Formula; System; Theory; Remark; Thermochemical reaction threshold ΔE(0 K) [eV]
OAc⁺ (isomerized) + Ni + 2e⁻ channel in electron-impact ionization of gas-phase Ni(OAc); -; PBE0-D3(BJ)//ωB97X-D3(BJ); not checked against measurements; 11.61
gas-phase DEA reaction CaCl2 + e⁻ → CaCl + Cl⁻; -; B2GP-PLYP-D3(BJ)//ωB97X-D3(BJ); not checked against measurements; 1.30
the gas-phase ion-pair formation e⁻ + SnF3(OH) → SnF3⁺ + OH⁻ + e⁻; -; ωB97M-V//ωB97X-D3(BJ); not checked against measurements; 12.04
the gas-phase dissociative ionization e⁻ + Hf(CF3)Cl3 → Hf(CF3)Cl2⁺ (rearranged) + Cl + 2 e⁻; -; ωB97M-V//ωB97X-D3(BJ); not checked against measurements; 11.01
gas-phase dissociative ionization e⁻ + As(vinyl)2 → As(vinyl)⁺ + C2H3 + 2 e⁻; -; ωB97M-V//ωB97X-D3(BJ); not checked against measurements; 11.27
the gas-phase dissociative ionization e⁻ + MoBr2(CO)3 → MoBr(CO)3⁺ + Br + 2 e⁻; -; r2SCAN-D4//ωB97X-D3(BJ); "not checked against measurements; a ground state's spin is unsure"; 11.09
gas-phase dissociative ionization e⁻ + c-C4H8 → C4H7 (SMILES [CH]1CCC1) + H⁺ + 2 e⁻; parent molecule: cyclobutane; r2SCAN-D4//ωB97X-D3(BJ); -; 17.56
the gas-phase dissociative ionization e⁻ + Si(OMe)3(OiPr) → Si(OMe)2(OiPr) + OCH3⁺ (rearranged) + 2 e⁻; -; PBE0-D3(BJ)//ωB97X-D3(BJ); not checked against measurements; 12.39
the gas-phase dissociative ionization e⁻ + YS → Y⁺ + S + 2 e⁻; -; ωB97M-V//ωB97X-D3(BJ); "not checked against measurements; a ground state's spin is unsure; spin-contaminated"; 11.30
gas-phase dissociative electron attachment e⁻ + P(OEt)3 → P(OEt)2⁻ + OEt; -; PBE0-D3(BJ)//ωB97X-D3(BJ); "not checked against measurements; a structure keeps a stray imaginary mode"; 3.21
gas-phase DI channel e⁻ + C2F5 → 2e⁻ + CF3CF⁺ + F; parent molecule: pentafluoroethyl radical; r2SCAN-D4//ωB97X-D3(BJ); not checked against measurements; 15.16
gas-phase dissociative ionization e⁻ + GaH2(OiPr) → GaH(OiPr) + H⁺ + 2 e⁻; -; ωB97M-V//ωB97X-D3(BJ); not checked against measurements; 16.82